pre-reaction complex of the gas-phase ligand exchange Al(CH3)2Cl + SiH2Cl2 → Al(CH3)Cl2 + SiH2ClCH3, in the singlet electronic state by PBE0-D3(BJ)//ωB97X-D3(BJ) (remark: not checked against measurements) → enthalpy at 298 K relative to the separated reactants -33.4 kJ/mol
amorphous InGaZnO_x (In/Ga/Zn molar ratio 1/1/2), 36 Zn atoms, undefected host, quenched structure no. 1 by r2SCAN meta-GGA (remark: not checked against measurements; a learned potential made the glass) → mean initial-state Zn 1s binding-energy shift (of the 30 bonded to 4 O, relative to the mean of all) -0.04 eV, mean initial-state Zn 1s binding-energy shift (of the 4 bonded to 5 O, relative to the mean of all) -0.03 eV
gas-phase reaction RuOF2 → RuF2 + O by RPBE//PBE0-D3(BJ) (remark: not checked against measurements; a ground state's spin is unsure; spin-orbit coupling is treated only roughly) → reaction enthalpy at 298 K 478.0 kJ/mol
hafnium(IV) silicate [I41/amd], P_Si center, spin state with total moment 0 μB for defect charge +1 and 1 μB for defect charge 0 by r2SCAN meta-GGA (remark: one charge is never the lowest (negative U); this method missed its lab check) → transition level above valence band (+1/0) 5.70 eV, transition level below conduction band (+1/0) 0.29 eV
glassy InGaZnO4, Zn atom (neighbours O at 1.86, 1.97, 2.01 and 2.06 Å; H at 1.85 Å; nearest metal Zn at 2.81 Å; 1.85 Å from the defect) at interstitial H (charge 0; as H on metal; nearest metals Zn at 1.9 Å, In at 2.7 Å, Ga at 2.9 Å, Ga at 3.2 Å and In at 3.2 Å) by LAK on r2SCAN geometries (remark: a learned potential made the glass; the structure isn't a minimum in HSE06; this form is never the stable one in HSE06) → net s spin on the atom (in its PAW sphere) -0.016 electrons, net p spin on the atom (in its PAW sphere) -0.003 electrons, net d spin on the atom (in its PAW sphere) 0.070 electrons
a bilayer of α-In2Se3 (fourfold side down) on α-In2Se3 (fourfold side up) sliding from AcBbA BcCaB to AcBbA CaAbC stacking, at +2% biaxial strain, sites lettered from the bottom, anions in capitals by optB86b-vdW (remark: not checked against measurements; a layer's own planes slip at some shifts, so it may keep its form only by symmetry; sensitive to the choice of valence shells) → energy of a shear domain wall (Frenkel-Kontorova model) 0.650 eV/nm, energy of a tensile domain wall (Frenkel-Kontorova model) 1.165 eV/nm, width of a tensile domain wall (Frenkel-Kontorova model) 5.63 nm
amorphous InGaZnO_x (In/Ga/Zn molar ratio 2/1/3), In atom (bonded to 5 O; 3.93 Å from the defect) at an O vacancy holding two H (charge 0; as two H on metals; the missing O was bonded to 1 In, 1 Ga and 2 Zn; nearest metals Ga at 1.9 Å, Zn at 2.1 Å, Zn at 2.1 Å, In at 2.4 Å and Zn at 3.3 Å) by LAK on r2SCAN geometries (remark: such values missed their lab check, which had only other elements; a learned potential made the glass) → quadrupole coupling C_Q of ¹¹⁵In -302 MHz
vanadium on Mo's site in free-standing monolayer MoS2 (2H) under 2% biaxial compression by HSE06 hybrid DFT → most stable charge with Fermi level in mid gap -1 e, highest stable charge 0.00 e, lowest stable charge -1 e
gaseous BuPO3H2, name: butylphosphonic acid by ωB97X-D3(BJ) → zero-point energy 4.309 eV
clean Cu(111), reaction Hf(NMe2)4 → C8H23HfN4* + H* (by C-H scission; Hf(NMe2)4 = tetrakis(dimethylamido)hafnium) at a full inhibitor layer of pyridine (bound by pyridine → C5H4N* + ½ H2; 4.7 per nm²), less one molecule per cell,, cell footprint 1.48 nm², gas pressure set to 10 Pa by transition-state theory on rev-vdW-DF2//r2SCAN+rVV10 (remark: not checked against measurements; from a constrained structure, not a true saddle; with estimated vibrations) → Arrhenius activation energy of the reaction from the adsorbed state (250 °C) 1.42 eV, log10 of the rate constant of the reaction from the adsorbed state in s⁻¹ (250 °C) -3.7, log10 of the reaction probability per collision (250 °C) -16.5
elemental silicon, C_i center, charge -1, spin 1/2, about Cs symmetry, nucleus: Si with 4 Si at 2.37 to 2.44 Å, 3.36 Å from the atom with the most spin by DD-PBE0 on HSE06 geometries (remark: the isotropic part lacks core polarization) → isotropic ²⁹Si hyperfine coupling a -57.5 MHz, axial ²⁹Si hyperfine coupling b (A∥ = a + 2b) 1.92 MHz
borosilicate glass with an atomic ratio B:Si = 4:15 (modeled as Si30B8O72), reaction B-O + H2O → B-OH + H-O of one molecule with one B-O bond, one typical scissile bond of 1.36 Å, first coordination shell of the attacked B: 3 O, of the leaving O: 1 B and 1 Si subtending 150° by PBE0-D3(BJ) on r2SCAN+rVV10 geometries (remark: the same calculation in r2SCAN+rVV10 missed its lab check on reaction energies; the glass is a bond-switching model) → reaction energy (from the free gas and the empty glass, negative if favourable) -0.20 eV